DFT results

[PBEsol] CuBi2 (I4/mcm), (101) surface, 4.4 Å film (remark: doubtful): mean density of states in a window of roughly ±0.2 eV centred on EF = 0.287 states/eV per atom
[PBE] orthorhombic titanium tantalum silicide TiTaSi4 (Amm2) (remark: doubtful: it includes the strain energy of another functional's geometry): formation energy from the elements = -0.4 eV atom⁻¹
[MACE-MPA-0 (machine-learned potential)] 2H-tungsten diselenide, neutral selenium vacancy, 24-atom cell, W-rich (remark: doubtful: it includes the strain energy of another functional's geometry): formation enthalpy = 1.6 eV
[r2SCAN+rVV10] BaCo2As2 (I4/mmm), (101) surface, 11.0 Å film (remark: doubtful): mean density of states in a window of roughly ±0.2 eV centred on EF = 0.558 states/eV per atom, degree of spin polarisation around EF = -6.08 %, maximum atom-resolved spin moment = 1.165 μ_B
[HSE06@PBE] trigonal ordered GaSe0.5S0.5 (P3m1), isolated sheet, 2 layers (remark: doubtful): ionization energy = 5.9 eV
[LDA] trigonal InGa2SbBi2 (P3m1), lead substitutional on gallium (next to 4 Bi), 1 in 8: ΔE_sub = 0.6 eV
[PBE] monoclinic nickel tin antimonide Ni3Sn2Sb2 (C2/m), (001) surface, 15.6 Å film (remark: doubtful: the k-mesh, or the interpolation on it, may be too coarse): mean density of states in a window of roughly ±0.2 eV centred on EF = 0.546 states/eV per atom
[r2SCAN] rhombohedral InGaNAs (R3m), neutral gallium on the arsenic site, 28-atom cell, from the pure elements (remark: doubtful: it includes the strain energy of another functional's geometry): formation enthalpy = 1.9 eV
[PET-MAD-S 1.6 (machine-learned potential)] rhombohedral Ti2CN (R-3m): mean atomic volume = 10 Å³ per atom
[PBEsol] triclinic ordered Hf0.75Zr0.25S2 (P1): hole effective mass mh* harmonically averaged over directions = 0.348 mₑ, maximum zone-centre vibrational frequency of the computational cell = 379.2 1/cm, mixing energy relative to ZrS2 and HfS2 in the Pca21 structure = -0.026 meV per atom
[PBE] orthorhombic Mo-Ru-Al compound MoRuAl4 (Cmmm), indium substitutional on aluminum (next to 9 Al, 2 Mo and 3 Ru), 1 in 24: ΔE_sub = 1.3 eV
[HSE06@PBE] wurtzite gallium(III) phosphide (P63mc), (10-10) surface, 13.4 Å film: conduction band minimum below the vacuum level = 3.6 eV [observed: GaP (F-43m): electron affinity 3.75 eV]